First-principles data

Lu2PdO4 (space group #14) was studied in r2SCAN, where its mass per unit volume equals 9.33 g cm⁻³, its decomposition energy (negative if stable) equals 54 meV per atom and its E_coh equals 6.28 eV/atom.
Within r2SCAN, the C_i defect in Ba2Y2O5 (space group #12) (remark: with one O atom pushed out of its site) is found to have an E_bind (single C interstitial) of -4.24 eV and a change in cell volume induced by one extra carbon atom of 12.6 Å^3.
Within r²SCAN+rVV10, InGe6Te8 (space group #148) is found to have a ΔHf of -0.03 eV/atom.
Cu2ZnSiTe4 (space group I-4) was studied in r²SCAN+rVV10, where its ΔHf equals -0.21 eV/atom.
Nb5Mo4 (space group #139) was studied in r2SCAN, where its cell volume per atom equals 16.8 Å³/atom.
the (112) La2In3Sn3 surface (space group #47) was studied in r2SCAN (remark: on (112), C nearest to La, O to In and La), where its adsorption energy ΔE_ads of CO2 dissociated into neighboring fragments, calculated with r2SCAN equals -0.16 eV.
Cs2TiW3O12 (space group #166) was studied in r2SCAN, where its electronic contribution to the dielectric constant from r2SCAN equals 5.36.
Within r²SCAN+rVV10, vacancy-ordered double perovskite Rb2TiCl6 (space group Fm-3m) is found to have a computed bandgap energy of 2.40 eV.
the (010) TaV3C2 surface (space group #74) was studied in r2SCAN, where its γ_surf equals 2.77 J/m^2.
Within r²SCAN+rVV10, Y2CoRu3 (space group R-3m) is found to have a total magnetic moment per atom of 0.14 μB per atom.
Within r2SCAN, Ga2GeS (space group #33) is found to have a cell volume per atom of 22.1 Å³/atom.
The (210) surface of Nb6C5 (space group Pmmm) was studied in r2SCAN, where its E_vac − EF equals 3.44 eV.
Ba5ZnIr4O18 (space group #1) was studied in r2SCAN, where its total magnetic moment per atom equals 0.00 μB per atom.
HoCuTeS (space group #156) was studied in HSE06 (remark: 4f levels left out), where its computed bandgap energy equals 1.62 eV.
Within the study of adsorption in HSE06+D4 (starting from r²SCAN's structures), the (001) ZrTi2Ge surface (space group #63) is found to have a H adsorption energy (HSE06+D4) of -1.46 eV.
the (113) Y2CuIn8 surface (space group #123) was studied in r2SCAN, where its γ_surf equals 0.63 J/m^2.